Computed values

With r2SCAN+rVV10, we obtain for a 2D form of AlCdInS₄ (two stacked monolayers, same orientation, sulfur above deeper-lying sulfur) (remark: doubtful) an electron affinity χ of 3.95 eV.
With PBE+D3(BJ), we obtain for a 2D form of Bi₂Se₃ (two monolayers in the same orientation, selenium above selenium) an electron affinity χ of 4.99 eV.
With r2SCAN+rVV10, we obtain for a sheet of GeBiSbTe4 (remark: doubtful) an electron affinity χ of 4.78 eV.
With HSE06@PBE, we obtain for a 2D form of OTl₂ an electron affinity χ of 3.84 eV.